Simulation summary

Crystal & Symmetry & Case & Functional & Result \\
\hline
rhombohedral ScAlB₂O₆ & No. 148 & neutral O vacancy defect & r2SCAN with the RPA's correction & formation energy of a neutral O vacancy including the random phase approximation correction 7.09 eV \\
(0001) 2H-NbLiSe₂ surface & - & - & r2SCAN+rVV10 & ionisation energy 2.27 eV \\
(112̄0) hexagonal Nb₃TeS₃ surface & No. 176 & - & r2SCAN+rVV10 & surface formation energy 0.72 J m⁻² \\
orthorhombic Mg₁₀Bi₂Te₇ & No. 44 & neutral Te vacancy defect & r2SCAN+rVV10 & change in net spin moment caused by a single vacancy 0.00 μ_B \\
triclinic BiB₇O₁₂ & No. 1 & - & HSE06 & computed minimum direct energy gap 6.45 eV \\
tetragonal GaBe₂CuTe₄ & No. 82 & - & r2SCAN+rVV10 & ΔEf -0.38 eV atom⁻¹ \\
(0001) trigonal Pb₂Zr₂C surface & No. 164 & - & r2SCAN & WF 4.84 eV \\
trigonal Hf₆CN₂ & No. 162 & - & r2SCAN & γ (most stable face and termination, N-rich limit) 2.18 J m⁻²; work function of the most stable termination of the lowest-energy surface in the N-rich limit 4.68 eV \\